LaZnAl (space group #62), neutral Al-on-Zn antisite defect, 24-atom supercell, referenced to the pure elements; r2SCAN; defect formation energy: 0.08 eV
TaCo2Al5 (space group #139), neutral Ta monovacancy, 40-atom supercell, referenced to the pure elements; LDA (remark: doubtful: it includes the strain energy of another functional's geometry); defect formation energy: 1.48 eV
CdZn7SeTe7 (space group Pm), neutral Te vacancy (site 1 of 7), 32-atom cell, from the pure elements; SG4 (remark: doubtful: it includes the strain energy of another functional's geometry); defect formation energy: 3.44 eV
Nb2Mo4IrAl (space group Pm), neutral Ir-on-Nb antisite (site 1 of 2), 32-atom cell, from the pure elements; LDA (remark: doubtful: it includes the strain energy of another functional's geometry); defect formation energy: -0.02 eV
Ag5Pb2O6 (space group #162), neutral Ag monovacancy (3-fold site), 26-atom supercell, referenced to the pure elements; PBEsol; defect formation energy: 0.42 eV
BaPdSnSi2 (space group #107), neutral Pd-on-Si antisite defect, 25-atom supercell, referenced to the pure elements; TM (remark: doubtful: it includes the strain energy of another functional's geometry); defect formation energy: 0.22 eV
NaAcFeH6 (space group #156), neutral H monovacancy (site 1 of 2), 27-atom supercell, referenced to the pure elements; PBEsol; defect formation energy: 1.39 eV
Ca2TaPt3Ge4 (space group #115), neutral Pt monovacancy (8-fold site), 30-atom supercell, referenced to the pure elements; PBEsol; defect formation energy: 2.93 eV
Mg2Cd2SeTe3 (space group #160), neutral interstitial Se, 32-atom supercell, referenced to the pure elements; r2SCAN; defect formation energy: 1.20 eV
Pd2S3 (space group #59), neutral H in an interstitial position, 30-atom cell, Pd-rich growth conditions; r²SCAN+D3(BJ); defect formation energy: 0.91 eV
Sc9Ga3O2 (space group #164), neutral Ga monovacancy (site 2 of 2), 28-atom supercell, referenced to the pure elements; LDA (remark: doubtful: it includes the strain energy of another functional's geometry); defect formation energy: 3.53 eV
Cd2STe (space group #156), neutral Te-on-Cd antisite defect (site 4 of 6), 36-atom supercell, referenced to the pure elements; PBEsol; defect formation energy: 2.05 eV
Co7Ni2 (space group #162), neutral Ni-on-Co antisite defect (next to 6 Co and 6 Ni), 27-atom cell, Ni-rich growth conditions; PBEsol; defect formation energy: -0.03 eV
In12SnBi3 (space group #123), neutral In-on-Bi antisite defect (site 2 of 2), 32-atom supercell, referenced to the pure elements; mBEEF (remark: doubtful: it includes the strain energy of another functional's geometry); defect formation energy: -0.21 eV
Ti2MoSi2 (space group #127), neutral Mo monovacancy, 40-atom supercell, referenced to the pure elements; PBEsol; defect formation energy: 3.01 eV
TaIrZn2 (space group #119), neutral Zn monovacancy (site 2 of 2), 32-atom supercell, referenced to the pure elements; PBEsol; defect formation energy: 0.72 eV
TiNbGaC (space group P-3m1), neutral Nb-on-Ga antisite, 32-atom cell, from the pure elements; PET-OMat-S (machine-learned potential); defect formation energy: 1.63 eV
In4BSb5 (space group #8), neutral O in an interstitial position, 30-atom supercell, referenced to the pure elements; HSE06 (remark: doubtful: it includes the strain energy of another functional's geometry); defect formation energy: -3.03 eV
Ta2WGe3Si3 (space group #5), neutral Si-on-Ge antisite defect (14-fold site), 27-atom supercell, referenced to the pure elements; BEEF-vdW (remark: doubtful: it includes the strain energy of another functional's geometry); defect formation energy: -0.63 eV
Mg4Pb4S7Se (space group #12), neutral Mg monovacancy (next to 5 S and 1 Se), 32-atom supercell, referenced to the pure elements; PBEsol; defect formation energy: 4.10 eV
La4Ni3Sb8 (space group #42), neutral Ni monovacancy (site 1 of 2), 30-atom supercell, referenced to the pure elements; MACE-MPA-0 (machine-learned potential); defect formation energy: 0.35 eV
HfZrAs2S2 (space group #5), neutral Zr-on-Hf antisite defect, 30-atom supercell, referenced to the pure elements; r2SCAN; defect formation energy: -0.23 eV
RhZn7 (space group Fm-3m), neutral C interstitial, 32-atom cell, Zn-rich; HSE06 (remark: doubtful: it includes the strain energy of another functional's geometry); defect formation energy: 3.27 eV
In4Ga3Sb7 (space group I-4m2), neutral In vacancy (site 2 of 2), 28-atom cell, from the pure elements; r2SCAN; defect formation energy: 2.77 eV